CrNi₃ [R3̄m], -1.2% equibiaxial strain in (0001) | MEAM (force field) | volume: 11.0 Å³ per atom
BaSrTa₂O₆ [P4/mmm] | PET-OMat-S (machine-learned potential) | shear modulus (Hill average): 74.27 GPa | Young's modulus (Hill average): 195.6 GPa | elastic constant C11: 342.5 GPa | elastic constant C12: 99.16 GPa | elastic constant C13: 93.35 GPa | elastic constant C33: 345.3 GPa